{"formula": "ordered Hf0.5Zr0.5S2", "case": "neutral vacancy on the Hf sublattice (VHf) in a sheet, supercell size: 24 atoms, reference: pure elements", "xc": "PET-OMat-S (machine-learned potential)", "defect formation energy [eV]": 7.12}
{"formula": "ordered Ba0.5Ca0.5RuO4", "sg": "R-3, no. 148", "case": "neutral vacancy on the O sublattice (VO) (3-fold site), supercell size: 36 atoms, reference: pure elements", "xc": "HSE06", "remark": "doubtful: it includes the strain energy of another functional's geometry", "defect formation energy [eV]": 1.64}
{"formula": "TiZr4Hf2Sc", "sg": "P4/mmm, no. 123", "case": "neutral Ti self-interstitial (Ti_i), supercell size: 32 atoms, reference: pure elements", "xc": "HSE06", "remark": "doubtful: it includes the strain energy of another functional's geometry", "defect formation energy [eV]": 2.45}
{"formula": "Ta4Ti3SiC4", "sg": "P3m1, no. 156", "case": "neutral antisite Si on the C sublattice (SiC) (site 2 of 4), supercell size: 48 atoms, reference: pure elements", "xc": "r²SCAN+SOC", "remark": "doubtful: it includes the strain energy of another functional's geometry", "defect formation energy [eV]": 4.19}